Calculations on an O vacancy with added S near the interface of amorphous SiO2 on amorphous InGaZnO4 (model 2) (0.5 Å into the amorphous InGaZnO4 from interface 1) with HISS (remark: one site in one model; shallow levels aren't counted; includes a wider rearrangement of the stack) yield an equilibrium trap charge state with EF at Ev of a-InGaZnO4 of 3 e and a stable charge state at the CBM of amorphous InGaZnO4 of 0.00 e.